Simulation summary

With SevenNet-l3i5 (machine-learned potential), we obtain for Rh<sub>3</sub>Si<sub>2</sub>Se<sub>2</sub> (R-3m, rhombohedral) a shear modulus (Hill average) of 52.43 GPa, a Young's modulus (Hill average) of 137.2 GPa, an elastic constant C11 of 161.2 GPa, an elastic constant C12 of 66.34 GPa, an elastic constant C13 of 68.87 GPa and an elastic constant C33 of 434.4 GPa. With PBE, we obtain for Sc5AlN6 (P31m) a mean electron effective mass of 0.48 m_e. With RPBE, we obtain for Ga6PAs2Sb3 (Pm) (remark: doubtful: it includes the strain energy of another functional's geometry) a formation energy of -0.21 eV/atom. Calculations on lutetium tantalate (I-4m2, tetragonal) with PBE (remark: doubtful) yield a mean electron effective mass of 0.51 m_e. Calculations on Pt5InSi (P4/mmm) with MACE-MPA-0 (machine-learned potential) yield a formation energy of -0.55 eV/atom. Calculations on KLaSn<sub>2</sub>O<sub>6</sub> (P4/mmm, tetragonal) ((001) plane strained biaxially by +1.6%) with PBEsol yield an energy relative to the unstrained cell of 6.423 meV/atom and a mean in-plane stress, positive in tension of 4.707 GPa. Calculations on CaTlAlN<sub>2</sub> (Cm, monoclinic) with PBEsol (remark: doubtful) yield a hole mass (harmonic mean over directions) of 1.508 m_e. Calculations on SbMnO<sub>3</sub> (I4mm, tetragonal) with rev-vdW-DF2 yield a net magnetic moment of 0.00 μB/atom. Calculations on Zn<sub>3</sub>TlPAs<sub>2</sub> (P-6m2, hexagonal) ((0001) biaxial strain, ε<sub>∥</sub> = +1%, ε<sub>⊥</sub> = 0) with optB88-vdW yield a density of states within about 0.2 eV of the Fermi level of 0.555 states/eV per atom, an energy relative to the unstrained cell of 2.106 meV/atom and a mean in-plane stress, positive in tension of 1.143 GPa. With PBE, we obtain for Ga<sub>5</sub>AlN<sub>6</sub> (Cm, monoclinic) a hole mass (harmonic mean over directions) of 0.453 m_e. Calculations on AlB<sub>5</sub>N<sub>6</sub> (R32, rhombohedral) (uniaxial strain ε = -1.6% along [11-20]) with GFN1-xTB (tight binding) (remark: doubtful: it relaxed to a cell whose proportions differ from the given one's by over 8%) yield a calculated band gap of 2.50 eV. Calculations on ZrWN<sub>2</sub> (P-6, hexagonal) with PBEsol yield a density of states within about 0.4 eV of the Fermi level of 0.167 states/eV per atom. With PBEsol, we obtain for PbSiGe<sub>2</sub> (P-4m2, tetragonal) (uniaxial strain ε = -1% along [110]) a density of states within about 0.4 eV of the Fermi level of 0.150 states/eV per atom, an energy relative to the unstrained cell of 0.526 meV/atom and a uniaxial stress, positive in tension of -0.607 GPa. With MACE-MPA-0 (machine-learned potential), we obtain for Tl-1201 (Sr<sub>2</sub>CuTlO<sub>5</sub>) a volume of 14.1 Å³/atom. With vdW-DF, we obtain for B<sub>2</sub>AlSb<sub>3</sub> (Imm2, orthorhombic) a longitudinal speed of sound in a polycrystal of 5.217 km/s, a transverse speed of sound in a polycrystal of 3.239 km/s and an elastic Debye temperature of 373.3 K. Experiment gives unstrained ErSb (Fm-3m) an ordered moment of 7 μB (for Er). With PBE, we obtain for B1 erbium antimonide ((111) biaxial strain, ε<sub>∥</sub> = +2%, ε<sub>⊥</sub> = 0) a density of states within about 0.2 eV of the Fermi level of 2.289 states/eV per atom, a mean Fermi velocity of 1.090 10⁵ m/s, a spin polarisation near the Fermi level of -77.76 %, a largest spin moment on one atom of 2.597 μB, an energy relative to the unstrained cell of -103.9 meV/atom and a mean in-plane stress, positive in tension of 2.084 GPa.